Computed values

We ran r2SCAN+DMFT at 600 K with a fixed double counting, paramagnetic on Cr3CAs in Cmcm (double counting: fixed, bands: r2scan, kelvin: 600) and found that its calculated paramagnetic-phase band gap from dynamical mean-field theory is 0.0 eV, its largest long-lived local moment along one axis in paramagnetic DMFT is 0.75 μB and its highest DMFT-calculated instantaneous local moment along the quantization axis is 2.06 μB.
When Ni4SeS3 in P-6m2, no. 187 (double counting: fixed, bands: r2scan, kelvin: 600) is calculated with r2SCAN+DMFT at 600 K with a fixed double counting, paramagnetic, the calculated paramagnetic-phase band gap from dynamical mean-field theory is 0.0 eV, the largest long-lived local moment along one axis in paramagnetic DMFT is 0.25 μB and the highest DMFT-calculated instantaneous local moment along the quantization axis is 1.10 μB.
We ran r2SCAN+DMFT at 600 K with a fixed double counting, paramagnetic on Pd4MnTe in I4/mmm, no. 139 (double counting: fixed, bands: r2scan, kelvin: 600) and found that its calculated paramagnetic-phase band gap from dynamical mean-field theory is 0.0 eV, its largest long-lived local moment along one axis in paramagnetic DMFT is 4.10 μB and its highest DMFT-calculated instantaneous local moment along the quantization axis is 4.18 μB.
We ran r2SCAN+DMFT at 600 K with a fixed double counting, paramagnetic on Mn2Ti in R-3m, no. 166 (double counting: fixed, bands: r2scan, kelvin: 600) and found that its calculated paramagnetic-phase band gap from dynamical mean-field theory is 0.0 eV, its long-time μ_loc (DMFT) is 0.67 μB and its DMFT instantaneous local magnetic moment is 2.12 μB.
When MoTi4Ge3 in I4/mcm, no. 140 is calculated with PBEsol+DMFT at 600 K with a fixed double counting, paramagnetic, the calculated paramagnetic-phase band gap from dynamical mean-field theory is 0.0 eV, the m*/m_band (DMFT) is 1.20, the Sommerfeld coefficient γ per formula unit from DMFT is 12.2 mJ/(mol K²), the highest DMFT-calculated instantaneous local moment along the quantization axis is 1.75 μB and the largest long-lived local moment along one axis in paramagnetic DMFT is 0.16 μB.
We ran PBEsol+DMFT at 600 K with J = 0.38 eV, paramagnetic on cubic TcSrO3 (j: 0.38, double counting: following, bands: pbesol, kelvin: 600) and found that its calculated paramagnetic-phase band gap from dynamical mean-field theory is 0.0 eV, its largest long-lived local moment along one axis in paramagnetic DMFT is 1.12 μB and its highest DMFT-calculated instantaneous local moment along the quantization axis is 1.95 μB.
When GaFe5Mn2N8 in I-4m2, no. 119 (double counting: following, bands: r2scan, kelvin: 600) is calculated with r2SCAN+DMFT at 600 K, paramagnetic, the calculated paramagnetic-phase band gap from dynamical mean-field theory is 0.0 eV.
We ran PBEsol+DMFT at 600 K with a fixed double counting, paramagnetic on ZrTiCr2Ge2 in I4mm and found that its calculated paramagnetic-phase band gap from dynamical mean-field theory is 0.0 eV, its m*/m_band (DMFT) is 2.37, its Sommerfeld coefficient γ per formula unit from DMFT is 44.5 mJ/(mol K²), its DMFT instantaneous local magnetic moment is 2.55 μB and its long-time μ_loc (DMFT) is 1.53 μB.
When Mn3Ta2Ge in P6_3/mmc, no. 194 (double counting: fixed, bands: r2scan, kelvin: 600) is calculated with r2SCAN+DMFT at 600 K with a fixed double counting, paramagnetic, the calculated paramagnetic-phase band gap from dynamical mean-field theory is 0.0 eV, the largest long-lived local moment along one axis in paramagnetic DMFT is 1.00 μB and the highest DMFT-calculated instantaneous local moment along the quantization axis is 2.16 μB.
We ran r2SCAN+DMFT at 600 K with a fixed double counting, paramagnetic on Sn4Pd4Co3ZrSc3 in R3m, no. 160 (double counting: fixed, bands: r2scan, kelvin: 600) and found that its calculated paramagnetic-phase band gap from dynamical mean-field theory is 0.0 eV, its largest long-lived local moment along one axis in paramagnetic DMFT is 0.92 μB and its highest DMFT-calculated instantaneous local moment along the quantization axis is 1.52 μB.
When Fe3VTi2Ge3 in Pnma, no. 62 (double counting: fixed, bands: pbesol, kelvin: 600) is calculated with PBEsol+DMFT at 600 K with a fixed double counting, paramagnetic, the calculated paramagnetic-phase band gap from dynamical mean-field theory is 0.0 eV, the largest long-lived local moment along one axis in paramagnetic DMFT is 1.43 μB and the highest DMFT-calculated instantaneous local moment along the quantization axis is 2.12 μB.
We ran r2SCAN+DMFT at 600 K with a fixed double counting, paramagnetic on Pd3Ni2 in I4/mmm, no. 139 (double counting: fixed, bands: r2scan, kelvin: 600) and found that its calculated paramagnetic-phase band gap from dynamical mean-field theory is 0.0 eV and its highest DMFT-calculated instantaneous local moment along the quantization axis is 1.06 μB.